Within PBEsol on HSE06 geometries, a defect pair of an oxygen-site vacancy and calcium at the hafnium position in monoclinic HfO2 (space group P21/c) (charge -1, spin 1/2, on the O site with 3 Hf at a mean 2.08 Å, about C1 symmetry, nucleus: O with 4 Hf at 2.08 to 2.25 Å, 4.92 Å from the atom with the most spin) (remark: the sign means little, as η is near 1) is found to have a nuclear quadrupole coupling constant of ¹⁷O of -0.72 MHz. Platinum at the zirconium position in m-ZrO2 (charge +2, spin 1, about C1 symmetry, nucleus: O with 1 Pt at 1.95 Å and 3 Zr at 2.27 to 2.65 Å, 3.02 Å from the atom with the most spin) was studied in r²SCAN on HSE06 geometries (remark: a lower, rearranged state exists), where its nuclear quadrupole coupling constant of ¹⁷O equals 6.07 MHz and its Voronoi spin population of the atom equals 0.242 electrons. Cl on O's site next to Y on Al's site in α-Al2O3 (space group R-3c) (charge +2, spin 1/2, about C1 symmetry, nucleus: O with 4 Al at 1.87 to 2.01 Å, 2.47 Å from the atom with the most spin) was studied in r²SCAN on HSE06 geometries (remark: the sign means little, as η is near 1), where its nuclear quadrupole coupling constant of ¹⁷O equals -0.91 MHz.